When an N atom (bonded to 2 C and Zr, and to Si of the surface) of intact adsorbed ZrCp(NMe2)3 on amorphous Si3N4 surface with 4.3 NH2 and 4.3 NH groups per nm² (coverage 0.86 per nm²) is calculated with HSE06 ΔSCF on r2SCAN+rVV10 geometries (remark: not checked against measurements; one small patch, and a learned potential made the glass; the surface is metastable, as it has a lower form; partly dissociated, with a bond stretched by over 18%; a bond of the surface opens), the ΔEB N 1s relative to ZrCp(NMe2)3 in the gas phase, N with 2 C and Zr neighbours, averaged over 3 atoms is 0.72 eV.
When the Si-H bond of Si(OSiH3)(SiH3)2-H, a model cluster for native silicon oxide, oxidized by aqueous ClO⁻ (3 further explicit waters, etchant at 1 mol/L, multistep oxidation) is calculated with LC-ωPBE-D3(BJ)/SMD//B3LYP-D4 (remark: this method missed its lab check), the free energy of the pre-reaction complex with respect to the isolated reactants at 25 °C is 31.0 kJ/mol, the free energy of the adduct intermediate relative to the isolated reactants at 25 °C is 28.3 kJ/mol, the free-energy barrier height of TS2 vs. free reactants (H–O made, Si–H and O–Cl broken), 25 °C is 84.6 kJ/mol and the Gibbs free energy change from the separated reactants to the product complex at 25 °C is -391.5 kJ/mol.
We ran r2SCAN on InAlP2 (P-4m2) with 6.25% of the P sites occupied by Te (1.4×10²¹ cm⁻³) (ordered alloy, periodic array of neutral dopants, at the undoped r2SCAN lattice, no spin-orbit coupling) (remark: not checked against measurements; the sampled k-points may miss some valleys) and found that its Fermi energy EF above the conduction-band minimum (CBM) is 0.382 eV.
When a surface Zr atom (bonded to 6 O, and to O of the adsorbate; 1.3 Å below the adsorbate-free surface's top heavy atom) beside intact adsorbed EtCOOH on bare, unpassivated (-111) surface of the monoclinic polymorph of ZrO2 (coverage 0.75 per nm²) is calculated with HSE06 ΔSCF on r2SCAN+rVV10 geometries (remark: its lab check passed, but had no case like this; at best metastable, as a reacted form is lower; a bond of the surface opens; less sure for a transition metal in a compound), the Zr 3d5/2 relative binding energy (substrate line set to zero) is 0.11 eV.
We ran HSE06 ΔSCF on r2SCAN+rVV10 geometries on a Cl atom (bonded to Mo; Cl-Mo 2.27 Å) of intact adsorbed MoOCl4 on Si(100)-(2×1), with one H on each dimer atom (coverage 0.85 per nm²) (remark: not checked against measurements; partly dissociated, with a bond stretched by over 18%; at best metastable, as a reacted form is lower; a bond of the surface opens) and found that its EB(Cl 2p3/2) − EB(Cl 2p3/2, Cl bonded to Mo in MoOCl4 gas) is -2.80 eV.
When a C atom (in C2H6Ga; bonded to 3 H and Ga) of the adsorbed product of the step GaMe3 → GaMe2* + Me* on bare (110)-oriented tungsten surface (coverage 0.88 per nm²) is calculated with r2SCAN+rVV10 (remark: the product may have lower forms), the d(C–H) is 1.09 Å, the d(C–Ga) is 1.97 Å and the height above the topmost non-hydrogen atom of the adsorbate-free surface is 3.7 Å.
When the etch step (*Ge)(*Si)(*SiH)GeF + HF(g) + H2O(g) → (*Si)(*SiH)GeF2 + *GeH + H2O(g) (HF breaking the Ge-Ge back bond, with H2O as the proton's relay) on H-terminated Si0.5Ge0.5(100)-(2×1) with one H per dimer atom (at the Ge that starts bonded to F at 1.77, Si at 2.40, Si at 2.47 and Ge at 2.44 Å, whose 2.44 Å bond breaks, 1.22 nm² cell) is calculated with rev-vdW-DF2//r2SCAN+rVV10 (remark: not checked against measurements; one random arrangement of the alloy), the co-adsorption energy of the two reactant molecules (negative if bound) is -1.00 eV, the net energy change from isolated reactants to isolated products is 0.19 eV, the energy of the adsorbed products relative to the separated reactants is -0.16 eV and the energy required to desorb the volatile reaction product is 0.35 eV.
We ran PBEsol on the band of the antisymmetric Ta-Cl stretch of Cl bonded to Mo and Ta (mixed with the symmetric Mo-Cl stretch of Cl bonded to three Mo; one mode per cell) at the reacting site after the step TaCl5 → TaCl4* + Cl* on Mo(110) with no preadsorbed species (1.1 nm² cell) (remark: the product may have lower forms) and found that its mean bond distance of the stretching bonds is 2.410 Å.
We ran harmonic transition-state theory on rev-vdW-DF2 on the decomposition of surface-bound CH3CH(CH3)OH to surface-bound CH3CH(CH2)OH and hydrogen adatom on Pt(111) (remark: this method missed its lab check on barriers) and found that its log10 of the forward rate coefficient in s⁻¹ at 200 °C is 4.9, its log10 of the forward rate coefficient in s⁻¹ at 300 °C is 6.2, its log10 of the forward rate coefficient in s⁻¹ at 400 °C is 7.1, its lg(k_rev/s⁻¹) at 300 °C, site-normalised, unit coverages is 5.3 and its log10 of the reaction probability per gas-surface collision at 300 °C is -4.1.
When the band of the antisymmetric Hf-O stretch of O bonded to three Hf and Mo (mixed with the Hf-F stretch of F bonded to Hf and Mo; one mode per cell) at the reacting site after the step MoF6 → MoF5* + F* on m-HfO2(-111) surface without adsorbates (1.3 nm² cell) is calculated with r2SCAN+rVV10 (remark: such values missed their lab check in r2SCAN+rVV10; other bonds also changed, which the equation doesn't show; the product may have lower forms; less sure, as it couples to atoms that were held), the ω_harm is 559 cm^-1.
When the gas-phase oxidative-addition pathway from IrH(PF3)3 + CH3OH to IrH2(CH3O)(PF3)3 is calculated with transition-state theory with Eckart tunneling on PBE0-D3(BJ)//ωB97X-D3(BJ) (remark: the same calculation in ωB97M-V missed its lab check on rates; in ωB97M-V at 300 °C it's limited by the product's own Gibbs energy, so only an upper bound; a species has a lower, rearranged form; needs a change of spin, so may be far slower; may be far slower at low pressure; a path in another spin may be far faster; strong spin-orbit coupling is left out; a species is a high-lying triplet, not what would really form), the log10 of the high-pressure-limit rate constant (cm³ molecule⁻¹ s⁻¹) for the singlet pathway at 100 °C is -48.1, the log10 of the high-pressure-limit rate constant (cm³ molecule⁻¹ s⁻¹) for the singlet pathway at 200 °C is -40.8, the log10 of the high-pressure-limit rate constant (cm³ molecule⁻¹ s⁻¹) for the singlet pathway at 300 °C is -36.0 and the log10 of the high-pressure-limit rate constant (cm³ molecule⁻¹ s⁻¹) for the singlet pathway at 400 °C is -32.6.
We ran r2SCAN+rVV10//rev-vdW-DF2 on the reaction Al(hfac)(CH3)2* → Al(hfac)(CH3)* + CH3* on Rh(111) (hfac: hexafluoroacetylacetonate) (remark: the same calculation in rev-vdW-DF2 missed its lab check; a bond is so stretched that an adsorbate may be little more than its pieces; the slab's lower magnetic state isn't used) and found that its energy barrier for the surface reaction from the adsorbed initial state is 0.20 eV.
We ran r2SCAN ΔSCF on HSE06 geometries on an O atom (bonded to 3 Zr at 2.00 to 2.10 Å; 2.5 Å from the defect's centre; 1.5 Å into the amorphous ZrO2 from the interface) at an O vacancy (charge 0; 1.9 Å into the amorphous ZrO2 from the interface) in a stack of amorphous ZrO2 on amorphous Al2O3 (remark: atoms' shifts narrowly missed their lab check; one small model of the interface) and found that its O 1s CLS vs. mean BE inside defect-free a-ZrO2 is 0.25 eV.
When a defect pair of Ga on the Si site and Cu at an interstitial site in quartz (SiO2) [P3_221] (in its lowest form at each charge) is calculated with r2SCAN (remark: not checked against measurements), the trace of the relaxation volume tensor for q = +1, EF at the VBM is 14.4 Å³ and the relaxation volume ΔV_rel of the +1 charge state, Fermi energy at the conduction band edge is 29.3 Å³.
When bare TiO2-terminated tetragonal SrTiO3(001) after adsorption of 14.9 HCl per nm² (1.21 nm² cell) is calculated with r2SCAN+rVV10 (remark: a rebuilt layer, which a real surface needn't reach; from a provisional projection), the initial mean ICOHP of the Sr–O back bonds that survive modification, for surface Sr that ends up lifted and bonded to 1 added Cl is -0.58 eV and the avg. intact Sr-O back-bond ICOHP (after modification, lifted surface Sr bonded to 1 added Cl) is -0.76 eV.
When a van der Waals homobilayer of CdBr2 (twist angle θ = 0°, AbC BcA stacking) (sites lettered from the bottom, anions in capitals) is calculated with optB86b-vdW (remark: not checked against measurements; sensitive to the choice of valence shells), the relative stacking energy (AbC AbC taken as zero) is 2.08 meV per unit cell and the d_int (distance between the layers' facing atomic planes) is 3.174 Å.